crystal, system, method, remark, ¹⁷O quadrupolar coupling constant C_Q [MHz], electric-field-gradient (EFG) asymmetry η
a-InGaZnO4 model prepared by cooling at 3 K/ps, "O atom (bonded to 2 In, 1 Ga and 1 Zn; 2.98 Å from the defect) at an O vacancy holding one H (charge +1; as H on metal; the missing O was bonded to 1 In, 1 Ga and 1 Zn; nearest metals In at 1.7 Å, Ga at 2.1 Å, Zn at 2.2 Å, Zn at 2.8 Å and Ga at 3.0 Å)", r²SCAN, such values missed their lab check; a learned potential made the glass, 3.53, 0.75